Calculated properties

Calculations on CaTa2O6 (space group P4/mmm) with mBEEF (remark: doubtful) yield a harmonic mean of the directional hole effective masses of 1.565 m₀.
With r2SCAN+D3(BJ), we obtain for monoclinic Ca2 O7 Sb2 (space group C2/m, monoclinic) a harmonic mean of the directional hole effective masses of 2.401 m₀.
Calculations on Al5As2Sb3 (space group R3m) with DFT-r2SCAN yield a harmonic mean of the directional hole effective masses of 0.256 m₀.
With TASK, we obtain for trigonal Lu5 O9 Y1 (space group P3m1, trigonal) a harmonic mean of the directional hole effective masses of 1.148 m₀.
Calculations on rhombohedral Mg1 Se2 Te3 Zn4 (space group R3m, rhombohedral) with DFT-r2SCAN yield a harmonic mean of the directional hole effective masses of 0.302 m₀.
Calculations on rhombohedral B1 N4 P1 Si1 (space group R3, rhombohedral) with optPBE-vdW yield a harmonic mean of the directional hole effective masses of 1.203 m₀, a Hill shear modulus of 86.74 GPa, a Hill-averaged Young's modulus of 228.0 GPa, an elastic constant C11 of 438.1 GPa and an elastic constant C12 of 107.0 GPa.
Calculations on tetragonal Ag1 Al1 S4 Zn2 (space group I-42m, tetragonal) with LMBJ (remark: doubtful) yield a harmonic mean of the directional hole effective masses of 2.474 m₀.
Calculations on kesterite Cu2CdGeS4 with DFT-r2SCAN yield a harmonic mean of the directional hole effective masses of 0.366 m₀.
Calculations on monoclinic Cd1 Mg2 Te4 Zn1 (space group Pm, monoclinic) with OFR2 yield a harmonic mean of the directional hole effective masses of 0.377 m₀ and an energy relative to the composition-weighted average of MgCdTe2 and MgZnTe2 in their Pmn21 forms of 3.285 meV atom⁻¹.
With DFT-PBEsol, we obtain for Cs4Si2As3P (space group Cm) a harmonic mean of the directional hole effective masses of 0.680 m₀, a Hill shear modulus of 8.01 GPa, a Hill-averaged Young's modulus of 20.92 GPa, a highest Gamma-point phonon wavenumber of the calculated cell of 445.5 cm^-1, an energy relative to the composition-weighted average of Cs2SiP2 and Cs2SiAs2 in their Ibam forms of 1.076 meV atom⁻¹ and an isotropic Poisson ratio (VRH) of 0.307.
Calculations on monoclinic Ag1 Cd1 Cs1 O2 (space group C2/m, monoclinic) with r2SCAN+rVV10 yield a harmonic mean of the directional hole effective masses of 1.485 m₀.
Calculations on tetragonal As1 Ca2 Na1 O1 (space group P4/mmm, tetragonal) with DFT-PBEsol yield a harmonic mean of the directional hole effective masses of 0.183 m₀, a Hill shear modulus of 49.00 GPa, a Hill-averaged Young's modulus of 116.4 GPa, an elastic constant C11 of 135.6 GPa and an elastic constant C12 of 38.91 GPa.
Calculations on trigonal Mg2 O8 P2 Sr1 (space group P-3, trigonal) with DFT-PBEsol (remark: doubtful) yield a harmonic mean of the directional hole effective masses of 4.523 m₀.
Calculations on monoclinic Bi1 Ga1 O3 (space group Cm, monoclinic) with DFT-r2SCAN yield a harmonic mean of the directional hole effective masses of 0.976 m₀.
Calculations on orthorhombic I5 Na2 Rb3 (space group Immm, orthorhombic) with r2SCAN+D3(BJ)-ATM yield a harmonic mean of the directional hole effective masses of 1.107 m₀.
With HSE06+D3(BJ), we obtain for Bi2SbAsSe2Te4 (space group Pm) a harmonic mean of the directional hole effective masses of 0.112 m₀ and an energy relative to the composition-weighted average of BiSbSeTe2 and BiAsSeTe2 in their P2/m forms of -0.432 meV atom⁻¹.
Calculations on CdMg2SeTe2 (space group I-4m2) with DFT-r2SCAN yield a harmonic mean of the directional hole effective masses of 0.406 m₀.
Calculations on orthorhombic Cs2 Sb2 Sn1 (space group Ibam, orthorhombic) with DFT-r2SCAN yield a harmonic mean of the directional hole effective masses of 0.848 m₀.
With DFT-PBEsol, we obtain for tetragonal K1 Li2 Se4 V1 (space group I-42m, tetragonal) a harmonic mean of the directional hole effective masses of 0.666 m₀, a Hill shear modulus of 9.16 GPa, a Hill-averaged Young's modulus of 24.44 GPa, an elastic constant C11 of 46.68 GPa, an elastic constant C12 of 23.24 GPa and an elastic constant C13 of 16.92 GPa.
With DFT (LDA), we obtain for cubic Au1 Ga1 Hf1 (space group F-43m, cubic) a harmonic mean of the directional hole effective masses of 0.779 m₀, a Hill shear modulus of 59.08 GPa, a Hill-averaged Young's modulus of 156.6 GPa, an elastic constant C11 of 201.8 GPa and an elastic constant C12 of 122.7 GPa.
With DFT-r2SCAN, we obtain for orthorhombic K2 O2 Pt1 (space group Cmc2_1, orthorhombic) (remark: doubtful) a harmonic mean of the directional hole effective masses of 2.270 m₀.
With optB88-vdW, we obtain for monoclinic At3 Br5 Hg4 (space group Cm, monoclinic) a harmonic mean of the directional hole effective masses of 0.739 m₀.
With DFT-r2SCAN, we obtain for tetragonal Ca2 H2 Se1 (space group I4/mmm, tetragonal) a harmonic mean of the directional hole effective masses of 0.716 m₀.
With DFT-PBEsol, we obtain for hexagonal Fr1 Lu1 S2 (space group P6_3/mmc, hexagonal) a harmonic mean of the directional hole effective masses of 0.512 m₀, a Hill shear modulus of 28.80 GPa, a Hill-averaged Young's modulus of 71.88 GPa, an elastic constant C11 of 84.21 GPa and an elastic constant C12 of 27.32 GPa.